First-principles data

Task: estimate the r²SCAN result for the (100) surface of TiSi<sub>2</sub> (titanium disilicide) (Cmcm, orthorhombic) (C49, a < c < b, 15.9 Å slab, 1×1 in-plane cell, relaxed, split within one atomic plane, 1 Ti plus 1 Si per cell outermost on one side and 1 Ti plus 3 Si on the other, side with 1 Ti plus 3 Si per cell outermost, Si lying 0.98 Å under the outermost atom) (remark: r2SCAN probably overstates the clean faces' magnetism).
Answer: outward displacement from the bulk site 0.03 Å, lateral displacement from the bulk site 0.15 Å, Bader charge -0.58 e, shortest Si-Si distance 2.345 Å and atomic magnetic moment 0.00 μB

Q: What does PBEsol give for a kink in the B step (close-packed, with a triangular microfacet) on the (111) surface of Co (Fm-3m) (unreconstructed, from the vicinal (9 11 5) surface with kinks 6.1 Å apart and terraces 7.1 Å wide, for the Co atom with 10 neighbours within 2.94 Å)?
A: The outward displacement from the bulk site (normal to the vicinal surface) is 0.02 Å, the mean change in its bond lengths from the bulk is -0.5 %, the centre of its occupied d states (relative to the Fermi level) is -2.14 eV and the atomic magnetic moment is 1.66 μB.